H3P2O2Cl3 [Cm] by r2SCAN+D4 => theoretical density 1.80 g/cm3, energy above the convex hull of competing phases 81 meV atom⁻¹
Hf9Re2Al3 [P6_3/mmc] by r2SCAN => theoretical density 12.38 g/cm3, energy above the convex hull of competing phases 108 meV atom⁻¹, cohesive energy (E_coh) 6.18 eV per atom, total density of states (TDOS) at EF 0.70 per eV per atom
AgNiF3 [Cmcm] by r2SCAN => theoretical density 6.18 g/cm3, energy above the convex hull of competing phases -2 meV atom⁻¹, cohesive energy (E_coh) 3.86 eV per atom
Na4Cu4Se3S [P4mm] by r2SCAN => theoretical density 4.67 g/cm3, energy above the convex hull of competing phases 46 meV atom⁻¹, cohesive energy (E_coh) 3.26 eV per atom